Simulation summary

Q: What does r2SCAN+rVV10 give for the band of the symmetric Si-Cl stretch of Cl bonded to Si (mixed with the skeletal bend at Si bonded to C, two Cl and N; one mode per cell) at the reacting site after the step N-H* + Si(nPr)Cl3 → N-Si(nPr)Cl2* + HCl on β-Si₃N₄(0001) covered with NH₂ (6.0 nm⁻²) and NH (6.0 nm⁻²) (1.5 nm² surface cell) (remark: not checked against measurements; the product may have lower forms; less sure, as it couples to atoms that were held)?
A: The infrared intensity (per cell, field normal to the surface) is 10 km/mol.

Task: estimate the DFT-PBEsol result for the band of the skeletal bend at CH bonded to two C and Hf (the lower in wavenumber of 2 such; 2 modes per cell) at the reacting site before the step O-H* + O-Hf(C5H5)(NMe2)2* → (O)2Hf(C5H5)(NMe2)* + HNMe2 (earlier: HfCp(NMe2)3 binds at O-H and loses NMe2 as HNMe2) on amorphous SiO₂ with 4.1 OH/nm² (1.5 nm² surface cell) (remark: not checked against measurements; one small patch, and a learned potential made the glass; rough, from few k-points).
Answer: infrared intensity (per cell, summed over both in-plane directions) 8.9 km/mol

Q: What does DFT-PBEsol give for the band of the antisymmetric deformation of SiH3 bonded to Si (4 modes per cell) at the reacting site after the step Si2H6(g) → SiH3* + SiH3* (at the two atoms of one dimer (bare Si and bare Si)) on otherwise H-terminated Si(001)-2×1 (2.4 nm² surface cell) (remark: not checked against measurements; the product may have lower forms; rough, from few k-points)?
A: The infrared intensity (per cell, summed over both in-plane directions) is 250 km/mol.

Q: What does DFT-PBEsol give for the band of the C-H stretch of CH3 bonded to N (the higher in wavenumber of 2 such; 2 modes per cell) at the reacting site after the step Ge-H* + SiMe3(NMe2) → Ge-NMe2* + SiHMe3 on H-saturated Ge(100)-2×1 (two H per dimer, one on each Ge) (1.3 nm² surface cell) (remark: not checked against measurements; the product may have lower forms)?
A: The infrared intensity (per cell, field normal to the surface) is 25 km/mol.

Q: What does rev-vdW-DF2 give for the band of the up-and-down vibration of H bonded to three W (mixed with the in-plane vibration of H bonded to three W; one mode per cell) at the reacting site before the step Cl* + H* → HCl (earlier: HCl dissociates at a bond to H) on clean (110) surface of tungsten (1.1 nm² surface cell) (remark: not checked against measurements)?
A: The infrared intensity (per cell, field normal to the surface) is 0.0 km/mol.

Task: estimate the r2SCAN+rVV10 result for the band of the bend of OH bonded to two Al (mixed with the bend of OH bonded to two Al and Hf; the 2nd highest in wavenumber of 4 such; 2 modes per cell) at the reacting site after the step O-H* + O-HfCl3* → (O)2HfCl2* + HCl (earlier: HfCl4 binds at O-H and loses Cl as HCl) on hydroxylated α-Al₂O₃(0001) with a bridging OH density of 15.3 nm⁻² (1.4 nm² surface cell) (remark: not checked against measurements; the product may have lower forms).
Answer: infrared intensity (per cell, field normal to the surface) 7.2 km/mol

Task: estimate the r2SCAN+rVV10 result for the band of the skeletal bend at C bonded to As and three C (mixed with the C-C stretch of CH3 bonded to C; rock of CH3 bonded to C; the highest in wavenumber of 3 such; 2 modes per cell) at the reacting site after the step AsH2C(CH3)3(g) → AsHC(CH3)3* + H* (at two bonded surface atoms (bare Al and bare As)) on clean AlAs(110) (1.4 nm² surface cell) (remark: not checked against measurements; the product may have lower forms).
Answer: infrared intensity (per cell, field normal to the surface) 0.8 km/mol

Task: estimate the DFT-PBEsol result for the band of the antisymmetric C-H stretch of CH2 bonded to C and S (mixed with the antisymmetric C-H stretch of CH3 bonded to C; one mode per cell) at the reacting site after the step OH* + EtSH → SEt* + H2O on hydroxylated (-111) surface of monoclinic HfO₂ with 2.3 terminal OH/nm² and 2.3 bridging OH/nm² (1.3 nm² surface cell) (remark: not checked against measurements; the product may have lower forms; rough, from few k-points).
Answer: infrared intensity (per cell, summed over both in-plane directions) 6.0 km/mol

Q: What does DFT-PBEsol give for the band of the C-H stretch of CH bonded to three C (mixed with the motion of the slab's own bonds; 16 modes per cell) on H-terminated diamond(111) (one H per surface C atom) (0.9 nm² surface cell) (remark: not checked against measurements)?
A: The infrared intensity (per cell, field normal to the surface) is 200 km/mol.

Q: What does DFT-PBEsol give for the band of the O-H stretch of hydrogen-bonded OH2 bonded to Al (the highest in wavenumber of 6 such; one mode per cell) on AlN(0001) with 0.75 ML OH and 0.25 ML H₂O on the top-layer Al atoms (1.0 nm² surface cell) (remark: not checked against measurements; the slab has an unscreened polarization field; rough, from few k-points)?
A: The infrared intensity (per cell, summed over both in-plane directions) is 1100 km/mol.